{"formula": "hexagonal ZnO (P63mc) with Pb substituting for 2.78% of the Zn atoms (1.2×10²¹ cm⁻³)", "case": "periodic array of neutral dopants, at the undoped r2SCAN lattice, no spin-orbit coupling", "xc": "HSE06 on r2SCAN geometries", "remark": "not checked against measurements", "calculated mean energy of the Pb s level in the gap above the valence band edge [eV]": 1.00, "calculated Pb s in-gap band minimum above the valence-band edge [eV]": 0.85, "calculated Pb s gap-band top above the valence-band top [eV]": 1.05, "fractional occupation of the Pb s level in the band gap [%]": 100, "share on Pb of the Pb s level in the gap [%]": 27}